Computed values

Task: estimate the r2SCAN+rVV10 result for a freestanding (111)-oriented ZrO2 thin film 6 cation layers thick, cut from the ferroelectric orthorhombic Pca2_1 phase (P_s ∥ c, OH⁻-covered positive face and H⁺-covered negative face (1 each), 2 Y on Zr and 1 V_O per 46 Å² cell, dopants in the surface cation layer under the OH⁻) (remark: not checked against measurements; includes a lasting rearrangement of the host; sensitive to the arrangement of H).
Answer: change in vacuum-level offset upon doping (positive-polarization face minus negative-polarization face) -0.80 eV

Q: What does r2SCAN on r2SCAN+rVV10 geometries give for a free-standing (101) slab of tetragonal (P42/nmc) ZrO2 with 6 cation layers (indexed on a 3.6 × 3.6 × 5.2 Å cell, with 2 H2O taken up on each face, doped with 2 Al for Zr and 1 O vacancy per 45 Å² cell, dopants in the outermost cation layer) (remark: not checked against measurements; includes a lasting rearrangement of the host; sensitive to the arrangement of H)?
A: The ΔE_vac(doped) − ΔE_vac(undoped) with ΔE_vac taken as dopant-side face minus far face is 0.22 eV.